{"formula": "baddeleyite-type hafnium dioxide", "case": "vacancy-H pair (V_O–H_i), on O bonded to 3 Hf at 2.08 Å on average, magnetization 1 μB per cell at charge +2 and 0 μB per cell at charge +1, not the lowest-energy form at charge +1", "xc": "HISS", "remark": "one charge is never the lowest (negative U); the pair isn't bound at some charges; the host also self-traps holes; such values missed their lab check", "emission FWHM at 0 K for hole capture in charge state +1 [eV]": 0.50}
{"formula": "4H-SiC", "sg": "P63mc", "case": "Ge on Si's site next to interstitial H, on the quasi-cubic site of Si, net spin 1 μB at charge 0 and 0 μB at charge -1", "xc": "HISS", "remark": "one charge is never the lowest (negative U); the pair isn't bound at some charges; such values missed their lab check", "photoluminescence linewidth at 0 K for recombination of a conduction-band electron with the defect in charge state 0 [eV]": 0.57, "emission FWHM at 0 K for hole capture in charge state -1 [eV]": 0.51}
{"formula": "monoclinic ZrO2", "sg": "P21/c", "case": "C on O's site, on the O site with 4 Zr neighbours at a mean 2.21 Å, net spin 1 μB at charge -1 and 0 μB at charge -2", "xc": "DD-r2SCAN", "remark": "one charge is never the lowest (negative U); such values missed their lab check", "photoluminescence linewidth at 0 K for recombination of a conduction-band electron with the defect in charge state -1 [eV]": 0.53}